crystal, space group, functional, result
monoclinic NaClO₄·H₂O, C2/c, r2SCAN meta-GGA, calculated least direct gap 6.33 eV
monoclinic At₂Ba₂HgO₂, C2/m, r²SCAN+rVV10, energy of formation -1.94 eV/atom
monoclinic CrF₄In₂, P2/m, r²SCAN+U+rVV10, quadrupole coupling size (Cr) 38.6 MHz; highest NQR line (Cr) 19.8 MHz
tetragonal F₂HMgRb, P4/mmm, r2SCAN meta-GGA, field gradient Vzz (F) 5.49 ×10²¹ V/m²; field gradient's asymmetry (F) 0.10
C6H7CdI2NO, P-1, r²SCAN+rVV10 shifted to the HSE06 gap, refractive index at 589 nm (at 13° from a) 1.74; refractive index at 589 nm (at 23° from c) 1.95; refractive index at 589 nm (at 31° from b) 2.07
triclinic C₁₂H₂₄CuN₁₀O₈, P1̄, r²SCAN+rVV10 shifted to the HSE06 gap, onset of direct absorption at 1 per μm 5.27 eV; calculated onset above band gap 1.04 eV; onset of direct absorption at 10 per μm 5.87 eV; direct absorption at 589 nm 0.00 per μm; efficiency of an ideal solar cell 0.5 μm thick by direct absorption 0.0 %
tetragonal B₄LuRh₄, P4₂/nmc, r2SCAN meta-GGA, interband ε2 (0.5 eV) 54; interband ε2 (0.75 eV) 39; interband ε2 (1 eV) 25; interband ε2 (1.25 eV) 25; interband ε2 (1.5 eV) 27; interband ε2 (2 eV) 20
rhombohedral CrMg₃N₈Ta₃, R3̄m, HSE06 hybrid DFT, calculated band gap 1.44 eV
orthorhombic BaOSeZn, Cmcm, r2SCAN meta-GGA, quadrupole coupling size (Zn) 4.27 MHz; highest NQR line (Zn) 1.14 MHz; field gradient Vzz (O) 7.10 ×10²¹ V/m²; field gradient's asymmetry (O) 0.04; quadrupole coupling size (O) 4.40 MHz; highest NQR line (O) 1.32 MHz
Cu2Zn, Cmmm, r2SCAN meta-GGA, interband ε2 (0.5 eV) 74; interband ε2 (0.75 eV) 19; interband ε2 (1 eV) 6.4; interband ε2 (1.25 eV) 3.1; interband ε2 (1.5 eV) 1.9; interband ε2 (2 eV) 1.6
monoclinic O₆Pb₃W, P2₁/c, r²SCAN+rVV10, mean Bader charge (Pb) 1.35 e; mean Bader charge (W) 3.07 e; mean Bader charge (O) -1.19 e
hexagonal In₃La₃Pd₂, P6̄2m, r2SCAN meta-GGA, colour CIELAB (L*) 77; colour CIELAB (a*) -2; colour CIELAB (b*) 8; colour CIELAB (C*) 8